Computed values

With DFT-PBEsol, we obtain for a substitutional Sn impurity at the As site (site 1 of 2) in In$_{5}$N$_{2}$As$_{3}$ [Imm2] (1 in 9) (remark: doubtful: it relaxed to a cell whose proportions differ from the given one's by over 8%) a density of states within about 0.4 eV of the Fermi level of 0.117 states/eV per atom. Calculations on CaCuF$_{5}$ [C2/c] with DFT-r2SCAN (remark: not the ground state) yield a largest spin moment on one atom of 1.265 μB. Calculations on neutral Cu in an interstitial position in RbLiTeCl$_{6}$ [P312] (27-atom cell) with DFT-HSE06 (remark: doubtful: the cell, or its vacuum, may be too small for this result) yield a computed widest gap near the Fermi level of 1.513 eV and a computed gap between filled and empty levels of 0.000 eV. Calculations on a neutral Ag monovacancy (site 1 of 4) in Ag$_{5}$Al$_{3}$ [P$\bar{4}$m2] (32-atom cell, Ag-rich) with DFT-PBEsol yield a formation energy of 0.78 eV. Calculations on K substituting for Li in a sheet of Li2PdI6 (1 in 8) with DFT-r2SCAN yield a lattice constant a of 7.271 Å, a height between the outermost atoms of 3.325 Å, a mean distance from the doped site to its 6 nearest neighbours of 3.304 Å and a change in area per atom of 4.144 %. Calculations on a substitutional Pd impurity at the Ge site in Ge$_{2}$As$_{2}$Te$_{5}$ [P$\bar{3}$m1] (25% Pd) with DFT-HSE06 yield a computed gap between filled and empty levels of 0.000 eV. With DFT-HSE06, we obtain for the (100) surface of BaMgAsF [P4/nmm] (6.5 Å film) a mean distance to the nearest neighbour of 2.550 Å, a distance between the film's outermost nuclei of 4.502 Å and a shortest distance between two atoms of 2.495 Å. With DFT-r2SCAN, we obtain for a neutral Hg monovacancy in Cs$_{2}$SnHg$_{2}$Te$_{4}$ [P$\bar{1}$] (36-atom cell, from the pure elements) (remark: doubtful: it includes the strain energy of another functional's geometry) a formation energy of 0.44 eV.